First-principles data

BaPdS$_2$(110) (Cmcm)/ZrO$_2$(101) (P4$_2$/nmc) heterointerface | r2SCAN+rVV10 with HSE06 band edges | VBO (film relative to the substrate): 3.04 eV | CBO (film relative to the substrate): -1.45 eV
BaSi$_2$O$_5$(100) (Pnma)/CdTe(111)B (F$\bar{4}$3m) heterointerface | r2SCAN+rVV10 with HSE06 band edges | VBO (film relative to the substrate): -3.08 eV | CBO (film relative to the substrate): 2.31 eV
PbTe(100) (Fm$\bar{3}$m)/YOF(0001) (R$\bar{3}$m) heterointerface | r2SCAN+rVV10 with HSE06 band edges | VBO (film relative to the substrate): 2.92 eV
R-3m KTbS2(0001) on I41/a BaWO4(101) | r2SCAN+rVV10 with HSE06 band edges (remark: 4f levels left out) | VBO (film relative to the substrate): 2.39 eV | CBO (film relative to the substrate): -0.69 eV
GeSe(100) (Pnma)/Si$_2$N$_2$O(110) (Cmc2$_1$) heterointerface | r2SCAN+rVV10 with HSE06 band edges | VBO (film relative to the substrate): 2.24 eV | CBO (film relative to the substrate): -3.08 eV
Lu$_2$O$_3$(110) (Ia$\bar{3}$)/InGaP$_2$(112) (P$\bar{4}$m2) [zincblende (110)] heterointerface | r2SCAN+rVV10 with HSE06 band edges | VBO (film relative to the substrate): -2.16 eV | CBO (film relative to the substrate): 1.78 eV
AlAs(110) (F$\bar{4}$3m)/Sr$_4$P$_2$O(001) (I4/mmm) heterointerface | r2SCAN+rVV10 with HSE06 band edges | VBO (film relative to the substrate): -0.10 eV | CBO (film relative to the substrate): -0.02 eV
Gd$_2$Sn$_2$O$_7$(110) (Fd$\bar{3}$m)/SrZrN$_2$(10$\bar{1}$4) (R$\bar{3}$m) heterointerface | r2SCAN+rVV10 with HSE06 band edges (remark: 4f levels left out) | VBO (film relative to the substrate): -3.39 eV | CBO (film relative to the substrate): 0.02 eV
HfO$_2$(111) (Fm$\bar{3}$m)/HfS$_2$(0001) (P$\bar{3}$m1) heterointerface | r2SCAN+rVV10 with HSE06 band edges | VBO (film relative to the substrate): -0.23 eV | CBO (film relative to the substrate): 3.36 eV
Cm ScAl3N4(010) [wurtzite (11-20)] on F-43m GaP(110) | r2SCAN+rVV10 with HSE06 band edges | VBO (film relative to the substrate): -1.68 eV | CBO (film relative to the substrate): 1.15 eV
MgGeAs$_2$(110) (I$\bar{4}$2d)/AgGaSe$_2$(110) (I$\bar{4}$2d) heterointerface | r2SCAN+rVV10 (remark: not checked against measurements) | VBO (film relative to the substrate): 0.21 eV | CBO (film relative to the substrate): 0.60 eV
Cu$_2$O(110) (Pn$\bar{3}$m)/Sc$_2$Te$_3$(001) (Fddd) heterointerface | r2SCAN+rVV10 with HSE06 band edges | VBO (film relative to the substrate): -0.77 eV | CBO (film relative to the substrate): 0.85 eV